Relaxed structures from a DFT study of these cases:
- perovskite BaTiO3 with 4 Ca for Ba and 4 Hf for Ti in 8 formula units; one quasi-random cell, stress-free
- perovskite CaHfO3; stress-free

They can include metastable forms, forms that only their symmetry keeps from distorting, and reference structures, such as a clean host or a free molecule. Many lattices were held, and may come from another functional. Learned potentials proposed many of the starting structures, and made any amorphous part.

A crystal, started in the perovskite structure (4 Ba, 4 Ca, 4 Hf, 24 O and 4 Ti atoms), loosely relaxed in PBEsol with the lattice free:
40
Lattice="7.9858 -0.001 -0.0005 -0.0011 8.1039 -0.0036 -0.0005 -0.0036 7.935" pbc="T T T"
Ba 0.085 0.096 0.03
Ba 0.001 4.051 0.021
O 5.659 5.522 0.018
Ca 3.924 0.532 0.068
O 2.066 2.201 0.058
O 5.775 2.317 0.091
O 5.622 0.005 1.684
O 2.217 0.013 1.824
O 7.944 6.175 1.811
O 7.884 1.843 1.973
Ti 2.06 2.18 2.018
Hf 2.022 6.069 1.989
Hf 5.889 6.116 1.955
Ti 6.057 2.146 2.058
O 3.894 2.343 2.058
O 1.641 3.965 2.244
O 6.197 3.963 2.393
O 3.949 5.614 2.351
O 5.855 1.739 3.929
Ba 3.922 0.003 3.993
Ba 0.038 0.068 3.979
O 1.987 1.874 4.013
Ca 4.158 3.979 3.983
Ca 0.007 4.422 4.015
O 6.152 6.31 3.984
O 1.725 6.163 4.054
O 6.197 4.03 5.549
O 3.886 5.675 5.678
O 1.682 3.994 5.751
Ti 1.951 2.241 5.862
O 0.029 1.831 6.027
Hf 5.961 2.063 5.966
O 3.886 2.329 5.978
Ti 2.044 6.144 5.998
Hf 5.911 6.068 6.003
O 0.01 6.178 6.175
O 2.246 7.964 6.197
O 5.647 -0.004 6.298
Ca 3.899 3.997 7.898
O 2.216 5.695 7.904

A crystal, started in the perovskite structure (4 Ba, 4 Ca, 4 Hf, 24 O and 4 Ti atoms), loosely relaxed in PBEsol with the lattice free:
40
Lattice="8.0303 -0.0049 -0.0073 -0.0048 8.0011 0.0086 -0.0073 0.0086 7.9845" pbc="T T T"
Ba 0.013 0.084 0.04
Ca 3.92 0.154 0.021
O 6.081 1.796 0.042
Ba -0.001 3.954 0.043
O 4.008 6.251 1.509
O 5.678 3.913 1.707
O 4.018 1.705 1.841
O 2.368 3.932 1.843
O 1.899 0.044 2.05
Ti 5.799 2.042 1.959
Hf 2.046 5.989 2.015
Hf 5.995 5.972 2.013
Ti 1.992 2.074 2.07
O 0.141 2.242 2.127
O 6.188 0.029 2.159
O 0.01 5.672 2.348
O 5.811 2.232 3.913
Ba 3.987 0.023 3.995
Ba 0.052 0.134 3.978
O 2.181 2.185 3.965
O 5.503 5.72 3.985
Ca 0.403 3.987 4.084
Ca 3.978 3.951 4.147
O 2.318 5.757 4.056
O 0.022 5.661 5.662
O 0.052 2.259 5.84
O 6.168 7.987 5.795
O 1.813 7.929 5.932
Hf 5.999 2.037 5.973
Hf 6.032 5.958 5.966
O 3.935 1.663 6.09
Ti 2.104 2.109 6.111
O 2.319 3.937 6.088
Ti 2.057 6.101 6.052
O 5.501 3.982 6.221
O 3.915 6.254 6.378
O 1.708 5.97 7.925
O 1.993 1.91 7.952
Ca 3.941 4.27 7.984
O 6.344 6.06 7.975

A crystal, started in the perovskite structure (4 Ba, 4 Ca, 4 Hf, 24 O and 4 Ti atoms), relaxed in PBEsol with the lattice free:
40
Lattice="7.9865 -0.002 -0.0074 -0.002 8.1071 0.0031 -0.0074 0.0031 7.9373" pbc="T T T"
Ca 3.99 0.534 0.036
O 5.896 2.271 0.029
Ca 3.938 3.991 0.044
O 2.312 0.027 1.749
O 5.691 8.093 1.655
O 0.026 6.186 1.765
O 0.105 1.845 1.931
Hf 2.07 6.107 1.927
Hf 5.937 6.099 1.935
Ti 5.909 2.201 2.028
O 4.04 2.354 1.977
Ti 1.926 2.126 2.054
O 1.787 3.977 2.231
O 6.349 3.954 2.272
O 4.004 5.598 2.291
O 5.99 1.716 3.868
O 2.094 1.874 3.936
O 6.26 6.285 3.947
Ba 3.983 0.014 3.96
Ba 0.077 0.063 3.957
Ca 3.634 4.035 3.997
Ca 0.021 4.441 3.98
O 1.824 6.148 4.005
O 6.355 4.044 5.585
O 3.929 5.708 5.633
O 1.76 3.975 5.653
Hf 5.992 2.098 5.889
Ti 1.985 2.214 5.937
O 3.951 2.33 5.889
O 0.098 1.82 5.968
Hf 5.917 6.05 5.954
Ti 2.047 6.184 5.991
O 0.092 6.204 6.141
O 2.284 7.998 6.163
O 5.717 8.1 6.232
Ba 0.023 0.114 7.934
O 2.15 2.226 7.893
Ba 0.023 4.056 7.93
O 5.71 5.543 7.918
O 2.274 5.688 7.859

A crystal, started in the perovskite structure (4 Ba, 4 Ca, 4 Hf, 24 O and 4 Ti atoms), relaxed in r2SCAN+rVV10 with the lattice free:
40
Lattice="8.0005 -0.0007 -0.0066 -0.0007 8.1097 0.0018 -0.0066 0.0019 7.9575" pbc="T T T"
Ca 3.991 0.512 0.029
O 5.89 2.28 0.029
Ca 3.947 4.004 0.026
O 5.712 8.103 1.668
O 2.307 0.027 1.764
O 0.027 6.182 1.794
O 0.105 1.861 1.934
Hf 2.074 6.101 1.939
Hf 5.951 6.098 1.944
Ti 5.914 2.197 2.032
O 4.046 2.351 1.996
Ti 1.932 2.127 2.054
O 1.798 3.979 2.225
O 6.34 3.96 2.28
O 4.012 5.608 2.278
O 6.004 1.74 3.881
O 2.085 1.894 3.947
Ba 3.991 0.014 3.969
Ba 0.076 0.055 3.966
Ca 3.693 4.025 3.999
Ca 0.028 4.402 3.988
O 1.843 6.139 4.016
O 6.242 6.289 3.958
O 6.339 4.045 5.595
O 1.777 3.979 5.683
O 3.939 5.702 5.671
Hf 6.002 2.095 5.908
Ti 1.994 2.216 5.948
O 3.958 2.324 5.899
O 0.096 1.839 5.987
Hf 5.936 6.05 5.966
Ti 2.059 6.176 5.999
O 0.089 6.195 6.136
O 2.285 7.999 6.168
O 5.732 8.105 6.242
O 2.163 2.221 7.914
Ba 0.025 4.05 7.95
O 5.73 5.574 7.938
O 2.271 5.717 7.882
Ba 0.03 0.099 7.953

A crystal, started in the perovskite structure (4 Ba, 4 Ca, 4 Hf, 24 O and 4 Ti atoms), relaxed in LDA with the lattice free:
40
Lattice="7.9176 0.0012 -0.0051 0.0013 8.0193 -0.0003 -0.0051 -0.0002 7.8649" pbc="T T T"
Ca 3.954 0.538 0.027
O 5.843 2.258 0.035
Ca 3.904 3.925 0.016
O 5.642 0 1.631
O 2.294 0.038 1.736
O 0.029 6.12 1.743
O 0.096 1.829 1.92
Hf 2.06 6.036 1.903
Hf 5.887 6.028 1.915
Ti 1.922 2.099 2.005
Ti 5.866 2.172 2.007
O 3.998 2.339 1.961
O 1.766 3.938 2.225
O 6.306 3.917 2.262
O 3.973 5.537 2.298
O 5.928 1.687 3.836
Ba 3.95 0.001 3.924
Ba 0.084 0.064 3.913
O 2.092 1.858 3.915
Ca 0.03 4.4 3.931
O 6.223 6.229 3.911
Ca 3.59 3.972 3.95
O 1.804 6.084 3.97
O 6.329 4.003 5.525
O 1.739 3.94 5.602
O 3.897 5.632 5.567
Hf 5.942 2.077 5.834
O 0.1 1.793 5.916
Ti 1.968 2.177 5.857
O 3.918 2.331 5.866
Hf 5.868 5.982 5.899
Ti 2.033 6.107 5.929
O 0.096 6.143 6.092
O 2.277 7.925 6.108
O 5.657 8.015 6.19
O 2.129 2.199 7.842
O 5.651 5.459 7.846
O 2.272 5.612 7.783
Ba 0.025 0.111 7.862
Ba 0.03 4.005 7.852
